formula, symmetry, case, experiment, method, remark, result
BaHfN2, P4/nmm, -, -, Boltzmann equation in r²SCAN, -, "relative coherence contribution to the lattice thermal conductivity at 300 K (BTE, r2SCAN) 2.93 %; ratio of maximum to minimum directional lattice thermal conductivity at 300 K from the Boltzmann transport equation with the r2SCAN functional 1.80; minimum principal component of κph(300 K) from the BTE at the r²SCAN level 4.20 W/m-K; average phonon linewidth-to-frequency ratio at 300 K from the Boltzmann transport equation with r2SCAN 1.72 %; r2SCAN BTE lattice thermal conductivity at 300 K, averaged over x, y and z 6.45 W/m-K; r²SCAN κl,avg at T = 300 K and grain size d = 20 nm 3.47 W/m-K"
Y2VO5, C2/c, -, -, Boltzmann equation in the hybrid HSE06, without scattering by spins, κ_lat anisotropy (most conductive over least conductive direction) at T = 300 K in HSE06 1.25; HSE06 lattice thermal conductivity along the least conductive direction at 300 K 2.44 W/m-K; mean phonon thermal conductivity at 300 K from Boltzmann transport with the HSE06 hybrid functional 2.72 W/m-K
hafnium titanium nitride HfTi₂N₄, "Fd3̄m, no. 227", -, -, G0W0 with spin-orbit coupling, -, computed electronic band gap 1.20 eV
Cu2CdSiSeS3, Cm, -, -, r2SCAN meta-GGA, -, volume per atom 19.8 A^3/atom
Zr-Co-Bi compound Zr₆CoBi₂, "P6̄2m, no. 189", "(112̄0) surface, NSP calculation", -, r2SCAN meta-GGA, -, specific surface energy 1.36 J m⁻²
palladium selenide Pd₂Se, "Pnma, no. 62", -, "Pd2Se (phase not stated): band gap = 0 eV (a metal, no gap)", r²SCAN+rVV10, -, computed electronic band gap 0.00 eV
neodymium iron germanide NdFeGe₂, "P2₁/m, no. 11", (100) surface, -, r2SCAN meta-GGA, -, specific surface energy 1.02 J m⁻²
magnesium ruthenium oxide Mg₂Ru₃O₈, "C2/m, no. 12", (310) surface, -, r2SCAN meta-GGA, may be polar, specific surface energy 1.30 J m⁻²
iron titanium oxide Fe₂Ti₂O₇, "C2/m, no. 12", -, -, HSE06 hybrid DFT, -, magnetic moment 0.00 Bohr magnetons per atom
ordered Mg₀.₈Cd₀.₂Se, "P3m1, no. 156", -, -, "derived from AMSET without the carriers' screening of phonons (r²SCAN's bands fitted to HSE06's, with spin-orbit coupling), and from the phonons' Boltzmann equation (r²SCAN+rVV10)", -, "dimensionless figure of merit at 900 K, optimised over electron concentration, with the phonon thermal conductivity scaled from 300 K 0.086"
Ag₂GeS₃, "Cmc2₁, no. 36", -, -, "full matrix elements in PBEsol, on HSE06's bands", -, electron mobility calculated with full electron–phonon matrix elements 410 cm2/V·s; mobility of holes computed using the full matrix elements 24 cm2/V·s
Hg(CN)₂, "I4̄2d, no. 122", -, -, r²SCAN+rVV10, -, magnetic moment 0.00 Bohr magnetons per atom
RbSeO2F, Pnma, -, -, r2SCAN meta-GGA, -, density ρ 3.79 g/cc; energy relative to competing phases -31 meV/atom; crystal binding energy relative to isolated atoms 3.62 eV per atom
Y3Te4, R3m, -, -, "r²SCAN, for the best-conducting or the mean polarisation", above a zero of ε1 at 0.88 eV that is too damped to count, lowest plasmon excitation energy (polarization-averaged or polarized along the best-conducting direction) 15.91 eV
spinel CuAl₅S₈, -, -, -, strained cells' stresses (r²SCAN), -, longitudinal (P-wave) modulus fed into AMSET 165 GPa
petzite (Ag₃AuTe₂), -, -, -, r2SCAN meta-GGA, -, magnetic moment 0.00 Bohr magnetons per atom
RaSr₂MgSi₂O₈, "P3̄m1, no. 164", -, -, r2SCAN meta-GGA, -, density ρ 5.41 g/cc; energy relative to competing phases -19 meV/atom; crystal binding energy relative to isolated atoms 6.01 eV per atom
titanium niobium carbide Ti₅NbC₃, "C2/m, no. 12", -, -, DFT (PBEsol), -, magnetic moment 0.00 Bohr magnetons per atom
Cd₂ZnTe₂Se, "Cmc2₁, no. 36", -, -, r²SCAN+rVV10, -, modulus of rigidity (G) 17 GPa; elastic modulus 45 GPa
Y-Mg-Al compound Y₃MgAl, "P4₂nm, no. 102", "wavelength: 555, thickness: 200", -, "r²SCAN, from the optical spectrum", -, intraband plasma frequency 1.20 eV
Zn4TeS3, P-43m, -, -, "at 0 K, r²SCAN+rVV10", -, largest clamped electro-optic coefficient 2.00 pm/V; clamped Pockels figure of merit n³r maximised over direction 29.9 pm/V; maximum ratio of clamped n³r to the dielectric constant in the field direction 3.25 pm/V
orthorhombic CaGe₂O₅, -, -, CaGe2O5 (phase not stated): density = 4.86 g/cm³, r2SCAN meta-GGA, -, density ρ 5.08 g/cc; energy relative to competing phases -12 meV/atom; crystal binding energy relative to isolated atoms 5.29 eV per atom
Ho-Pt-Bi compound Ho₅Pt₂Bi, "I4/mcm, no. 140", -, -, r²SCAN+rVV10, -, modulus of rigidity (G) 27 GPa; elastic modulus 71 GPa
scandium molybdenum oxide Sc₂MoO₆, "P321, no. 150", -, -, HSE06 hybrid DFT, -, computed Eg^dir 3.79 eV